HISS gives a neutral H interstitial in Y3Pd2 [R-3] (30-atom cell) a density of states within about 0.4 eV of the Fermi level of 0.737 states/eV per atom.
HSE12s gives the (110) surface of TiNbVIr [F-43m] (10.9 Å film) a work function of 4.52 eV.
r2SCAN predicts that the (110) surface of RuRhZnSn [F-43m] (4.4 Å film) has a work function of 4.70 eV.
PBEsol predicts that a (10-11) film of Cr8Ru5 (about 8 Å thick) has a density of states within about 0.2 eV of the Fermi level of 1.220 states/eV per atom.
r2SCAN predicts that As substituting for Te (next to 1 In and 2 Sb) in a sheet of BiInSb2Te6 (1 in 12) has a largest spin moment on one atom of 0.142 μB.
r2SCAN+D4+SOC gives the (001) surface of Sb5Se8 [F-43m] (11.7 Å film) a density of states within about 0.2 eV of the Fermi level of 0.319 states/eV per atom.
optB86b-vdW predicts that the (110) surface of Cd2SSe [I41/amd] (7.8 Å film) has an electron affinity of 5.14 eV.
r2SCAN predicts that the (11-20) surface of Al4PAsSb2 [P3m1] (10.3 Å film) has a surface energy of 0.56 J/m2.